{"compound": "Rb4TiPtF12", "space_group": "P-3m1", "method": "DFT (PBE)", "remark": "doubtful: it includes the strain energy of another functional's geometry", "formation energy per atom [eV/atom]": -2.68}
{"compound": "α-Pb3V2O8", "method": "DFT (PBE)", "formation energy per atom [eV/atom]": -1.91, "measured": "Pb3V2O8 (P21/c): formation enthalpy = -2374 kJ/mol (298 K)"}
{"compound": "Y2SiGeO7", "space_group": "Cm", "method": "DFT (PBEsol)", "formation energy per atom [eV/atom]": -3.02}
{"compound": "hexagonal CaMgCuS3", "space_group": "#190", "method": "PET-MAD-S 1.6 (machine-learned potential)", "formation energy per atom [eV/atom]": -1.22}
{"compound": "orthorhombic AlB5P6", "space_group": "#38", "method": "PBE+D3(BJ)", "formation energy per atom [eV/atom]": 0.15}
{"compound": "Ag2CdTl", "space_group": "Pmm2", "method": "PET-MAD-S 1.6 (machine-learned potential)", "formation energy per atom [eV/atom]": 0.06}
{"compound": "hexagonal HfSe2", "space_group": "#194", "method": "optB88-vdW", "formation energy per atom [eV/atom]": -1.24}
{"compound": "Nb2Pt3SSe9", "space_group": "P3m1", "method": "rVV10", "remark": "doubtful: it includes the strain energy of another functional's geometry", "formation energy per atom [eV/atom]": -0.47}
{"compound": "CdGeSeTe", "space_group": "R3m", "method": "DFT (r2SCAN)", "remark": "doubtful: it includes the strain energy of another functional's geometry", "formation energy per atom [eV/atom]": -0.28}
{"compound": "orthorhombic ScPtZn", "space_group": "#63", "method": "AM05", "remark": "doubtful: it includes the strain energy of another functional's geometry", "formation energy per atom [eV/atom]": -0.92}
{"compound": "rhombohedral MgSb2TiS6", "space_group": "#146", "method": "DFT (r2SCAN)", "remark": "doubtful: it includes the strain energy of another functional's geometry", "formation energy per atom [eV/atom]": -0.89}
{"compound": "trigonal Mn2PdSSe2", "space_group": "#156", "method": "DFT (PBEsol)", "formation energy per atom [eV/atom]": -0.31}
{"compound": "tetragonal Rb2PbCdBr6", "space_group": "#123", "method": "DFT (PBEsol)", "formation energy per atom [eV/atom]": -1.33}
{"compound": "ZrSnS4", "system": "two-dimensional crystal", "method": "DFT (PBE)", "formation energy per atom [eV/atom]": -0.92}
{"compound": "SnSeTe", "space_group": "P-6m2", "method": "PBE+D3(BJ)", "formation energy per atom [eV/atom]": -0.10}
{"compound": "orthorhombic Mg5Cd3S8", "space_group": "#16", "method": "PET-MAD-S 1.6 (machine-learned potential)", "formation energy per atom [eV/atom]": -1.36}
{"compound": "Ni2CoPtAl4", "space_group": "P4/mmm", "method": "WC", "remark": "doubtful: it includes the strain energy of another functional's geometry", "formation energy per atom [eV/atom]": -0.71}
{"compound": "trigonal CaZnO2", "space_group": "#156", "method": "DFT (PBEsol)", "formation energy per atom [eV/atom]": -2.09}
{"compound": "monoclinic W4Ge3Si5", "space_group": "#8", "method": "DFT (PBE)", "formation energy per atom [eV/atom]": -0.16}
{"compound": "hexagonal Ba2Li2CS", "space_group": "#187", "method": "DFT (r2SCAN)", "formation energy per atom [eV/atom]": -0.54}
{"compound": "hexagonal Pt3N", "space_group": "#182", "method": "PET-OMat-S (machine-learned potential)", "formation energy per atom [eV/atom]": 0.68}
{"compound": "Sc7AlN8", "space_group": "R-3m", "method": "PET-OMat-S (machine-learned potential)", "formation energy per atom [eV/atom]": -1.85}
{"compound": "monoclinic Na4Co3O6", "space_group": "#8", "method": "PBE+U", "formation energy per atom [eV/atom]": -1.50}
{"compound": "cubic Re3SnC", "space_group": "#221", "method": "PET-OMat-S (machine-learned potential)", "formation energy per atom [eV/atom]": 0.48}
{"compound": "NbBSn2", "space_group": "R3m", "method": "WC", "remark": "doubtful: it includes the strain energy of another functional's geometry", "formation energy per atom [eV/atom]": 0.15}
{"compound": "C5Si9", "space_group": "R3m", "method": "MACE-MPA-0 (machine-learned potential)", "formation energy per atom [eV/atom]": 0.07}
{"compound": "orthorhombic TiZr2O6", "space_group": "#71", "method": "WC", "remark": "doubtful: it includes the strain energy of another functional's geometry", "formation energy per atom [eV/atom]": -3.36}
{"compound": "LaRh2InPb", "space_group": "I4mm", "method": "DFT (PBEsol)", "formation energy per atom [eV/atom]": -0.37}
{"compound": "orthorhombic BiSeCl", "space_group": "#62", "method": "DFT (LDA)", "formation energy per atom [eV/atom]": -0.85}
{"compound": "B2NP", "space_group": "C2/m", "method": "DFT (r2SCAN)", "remark": "doubtful: it includes the strain energy of another functional's geometry", "formation energy per atom [eV/atom]": -0.30}
{"compound": "triclinic CuSc2Al3O8", "space_group": "#1", "method": "MACE-MPA-0 (machine-learned potential)", "remark": "doubtful", "formation energy per atom [eV/atom]": -2.98}
{"compound": "tetragonal CuGaSeTe", "space_group": "#123", "method": "PET-OMAD-S (machine-learned potential)", "formation energy per atom [eV/atom]": -0.14}